Simulation summary

At the ωB97X-D3(BJ) level, gaseous B(iPr)3 (name: triisopropylborane) shows a B-C distance (center to ligand) of 1.586 Å and a C-B-C angle of 120 degrees.
According to ωB97X-D3(BJ), the exchange reaction B(CH2CH3)2(CH3)(g) + Zn(C2H5)2(g) → B(CH2CH3)3(g) + Zn(C2H5)(CH3)(g) has a B-C distance (reacting bond in the first reactant) of 1.58 Å, a B-C Mayer bond order (reacting bond in the first reactant) of 1.21, a Hirshfeld charge on the B in the first reactant of 0.19 e, a Zn-C distance (reacting bond in the second reactant) of 1.96 Å, a Zn-C Mayer bond order (reacting bond in the second reactant) of 0.97 and a Hirshfeld charge on the Zn in the second reactant of 0.48 e.
At the ωB97X-D3(BJ) level, the reactant complex of the gas-phase ligand exchange SiH(CH3)2(N(CH3)2) + BH3 → SiH2(CH3)(N(CH3)2) + BH2CH3 (singlet) shows a B-C distance (bond that the reaction forms) of 3.30 Å and a B-C Mayer bond order (bond that the reaction forms) of 0.00.
According to ωB97X-D3(BJ), the product complex of the gas-phase ligand exchange PtH(CH3)(cod) + BH3 → PtH2(cod) + BH2CH3 (singlet; cod: 1,5-cyclooctadiene) has a B-C distance (bond that the reaction forms) of 1.60 Å and a B-C Mayer bond order (bond that the reaction forms) of 1.17.